- Ga5Al2PAs6 (R3m, #160): LDA mean atomic volume 21.9 Å3/atom